First-principles data

Rb2CuPo2 (space group Ibam, orthorhombic) by N12 (remark: doubtful: it includes the strain energy of another functional's geometry) => energy of formation -0.38 eV/atom
Lu6Te2S (space group C2/m, monoclinic) by PET-MAD-S 1.6 (machine-learned potential) => shear modulus (Hill average) 35.23 GPa, Young's modulus (Hill average) 88.73 GPa, Poisson's ratio (Hill average) 0.259, longitudinal speed of sound in a polycrystal 3.460 km/s, transverse speed of sound in a polycrystal 1.973 km/s, elastic Debye temperature 216.9 K
TiNiPt2AlGa (space group Pmm2), Pmm2 order with 50% unlike pairs by optPBE-vdW (remark: doubtful: it includes the strain energy of another functional's geometry) => energy of formation -0.65 eV/atom
SiSn (space group P3m1) by HSE => volume 27.1 Å³/atom
Fe7Ru (space group Fm-3m, cubic) by r2SCAN+rVV10 => spin polarisation near the Fermi level -53.14 %, largest spin moment on one atom 2.978 μB
TiNiAl4 (space group P-1, triclinic) by HSE (remark: doubtful: it includes the strain energy of another functional's geometry) => energy of formation -0.37 eV/atom
RbTe3 (space group C2/m, monoclinic), on the lattice of KTe3 by AM05 => calculated band gap 0.00 eV
magnesium polonide (space group F-43m, cubic) by r²SCAN => mean electron mass 0.11 m_e